DFT results

ScTe [P-6m2, #187] | DFT-PBEsol | electron-phonon resistivity at 300 K: 40 uOhm cm
LaAu2ZnGa2 [P-3m1, #164] | DFT-r2SCAN | electron-phonon resistivity at 300 K: 38 uOhm cm
V2ZnN [R-3m, #166] | DFT-PBEsol | electron-phonon resistivity at 300 K: 17 uOhm cm
BaPt2B2C [I4/mmm] | DFT-r2SCAN | electron-phonon resistivity at 300 K: 19 uOhm cm
CaPdZnGe [R3m, #160] | DFT-r2SCAN | electron-phonon resistivity at 300 K: 37 uOhm cm
Mg2GaSi [Amm2, #38] | DFT-PBEsol | electron-phonon resistivity at 300 K: 15 uOhm cm
MgScCu [I4mm, #107] | DFT-r2SCAN | electron-phonon resistivity at 300 K: 17 uOhm cm
MoZn7 [Fm-3m] | DFT-r2SCAN | electron-phonon resistivity at 300 K: 17 uOhm cm
W3Ti [Fm-3m], on the lattice of W3Mo | DFT-r2SCAN | electron-phonon resistivity at 300 K: 8 uOhm cm
Ru2InSn [P4/mmm] | DFT-r2SCAN | electron-phonon resistivity at 300 K: 6 uOhm cm
ZrNbCSi [P-3m1, #164] | DFT-r2SCAN | electron-phonon resistivity at 300 K: 34 uOhm cm
MoCu2Ag [P4/mmm, #123] | DFT-r2SCAN | electron-phonon resistivity at 300 K: 14 uOhm cm
Ti3TaNi2 [Fmm2] | DFT-r2SCAN | electron-phonon resistivity at 300 K: 100 uOhm cm
TiAs [P63/mmc], +4.5% uniaxial strain along [11-20], other dimensions held | DFT-r2SCAN | electron-phonon resistivity at 300 K: 46 uOhm cm
TiGaAl2 [I4/mmm, #139] | DFT-PBEsol | electron-phonon resistivity at 300 K: 10 uOhm cm
Sc6Al2CN [Fm-3m], +2.4% uniaxial strain along [111] | DFT-PBEsol | electron-phonon resistivity at 300 K: 23 uOhm cm